Simulation summary

Hf3Zr2Se7Te3 [P3m1], P substituting for Se (site 6 of 7), 1 in 21 by MS-B86bl (remark: doubtful: it includes the strain energy of another functional's geometry) => substitution energy 1.36 eV
Co5Pd3 [I4/mmm], Ni_Co defect (next to 8 Co and 4 Pd), 1 in 20 by DFT-LDA (remark: doubtful: it includes the strain energy of another functional's geometry) => substitution energy -0.09 eV
ordered AuBr0.5I0.5 [Cmme], Co_Au defect (6-fold site), 1 in 16 by evGW@r²SCAN => theoretical largest energy gap near the Fermi level 1.743 eV, theoretical HOMO-LUMO energy gap ΔE_HL 1.743 eV
La2Ni7 [R-3m] by DFT (PBEsol) => theoretical E_gap 0.00 eV